DFT results

compound & symmetry & method & remark & bulk elastic modulus [GPa] \\
\hline
zirconium tantalum tin selenide (ZrTaSnSe6) & P3m1, no. 156 & rVV10 & - & 37 \\
chromium iron iridium nitride (Cr5FeIr2N2) & I4/mmm, no. 139 & PET-OMat-S (machine-learned potential) & - & 197 \\
francium sodium thallium fluoride (Fr2NaTlF6) & Fm-3m, no. 225 & PET-MAD-S 1.6 (machine-learned potential) & - & 46 \\
titanium tungsten silicide (Ti2WSi2) & P4/mbm, no. 127 & SevenNet-0 (machine-learned potential) & - & 172 \\
magnesium calcium oxide (MgCa4O5) & I4/m, no. 87 & SevenNet-l3i5 (machine-learned potential) & - & 106 \\
zinc silicon nitride (ZnSiN2) & R3m, no. 160 & LDA & - & 198 \\
Na6OTe2 & Fm-3m, no. 225 & SevenNet-l3i5 (machine-learned potential) & - & 21 \\
Hf2Si3C5 & Imm2 & PBEsol & - & 204 \\
FeSnSi & I4/mmm & HSE06 & doubtful & 91 \\
InSiO3 & P-31m, no. 162 & LDA & - & 133 \\
Ti3Pt2Si & P4/mmm & PET-OMat-S (machine-learned potential) & - & 167 \\
Ga3Al2P4Bi & R3m, no. 160 & PBEsol & - & 70 \\